First-principles data

A Cd-for-Ga substitution in Ba<sub>5</sub>Ga<sub>2</sub>Al<sub>3</sub>Sn (P-6m2) (1 in 6) was studied in HSE06, where its energy of substitution equals 0.58 eV. Within GAM, the (11-20) surface of ZrNi2Sn (P63/mmc) (10.6 Å film) (remark: doubtful: it includes the strain energy of another functional's geometry) is found to have a surface energy of 1.78 J/m2. An isolated sheet of Pd<sub>3</sub>V<sub>2</sub>S<sub>8</sub> (P-3m1) (2 layers) was studied in HSE06+D3, where its cleavage energy E<sub>cl</sub> equals 0.28 J/m2. Within TASK, a thin film exposing the (001) face of AgBS<sub>2</sub> (about 9 Å thick (on the ordered crystal's own axes), with O for the outermost S) is found to have a conduction band minimum below the vacuum level of 3.67 eV. A (100)-oriented surface of CsHg<sub>2</sub>GaSe<sub>4</sub> (I222) (13.3 Å film) was studied in HSE06, where its surface energy equals 0.26 J/m2. Within GGA-PBEsol, Ga substituting for Pt in Sr4Pt2Au (R-3m) (25% Ga) is found to have a DOS near E<sub>F</sub> (about ±0.4 eV) of 0.601 states/eV per atom. Within r²SCAN+rVV10, Rb2PdSSe (Imm2) is found to have an E<sub>form</sub> of -1.08 eV per atom. In substituting for Ga in MgGa2SiN4 (I-42m) (1 in 10) was studied in SCAN (remark: doubtful: it includes the strain energy of another functional's geometry), where its energy of substitution equals 1.38 eV. A (10-10)-oriented surface of Mg<sub>3</sub>PtGa<sub>3</sub>Ge<sub>2</sub> (P-62m) (5.8 Å film) was studied in BEEF-vdW, where its calculated energy gap equals 0.00 eV. Pd<sub>5</sub>SnAs<sub>2</sub> (Immm) was studied in rev-vdW-DF2, where its DOS near E<sub>F</sub> (about ±0.4 eV) equals 0.508 states/eV per atom. Within GGA-PBEsol, a thin film exposing the (10-10) face of Ba<sub>2</sub>TiMnSe<sub>6</sub> (about 12 Å thick) (remark: not the ground state) is found to have a net magnetization of 0.28 μB/atom. A neutral F vacancy in a sheet of Ti2CF2 (45-atom cell, from the pure elements) was studied in HSE06 (remark: doubtful: it includes the strain energy of another functional's geometry), where its ΔE<sub>f</sub> equals 5.51 eV.